Simulation summary

When Sr2H3I in P-3m1 (-2% uniaxial strain along [1-100]) is calculated with r2SCAN meta-GGA, the average electron effective mass is 0.56 mₑ.

We ran PBEsol+D3(BJ) on Zn₂CdSe₃ in Cmc2₁ (remark: doubtful: it includes the strain energy of another functional's geometry) and found that its E_form is -0.5 eV per atom.

We ran r2SCAN meta-GGA on ZrTaTi6Si8 in Pmm2 (at 12 GPa) and found that its maximum distance from Ti to its first-shell neighbors is 2.927 angstrom and its volume change is -7.460 %.

We ran r2SCAN meta-GGA on Au4In7Bi in Amm2 (+2.4% biaxial strain in the (100) plane) and found that its cell volume per atom is 25 Å^3/atom.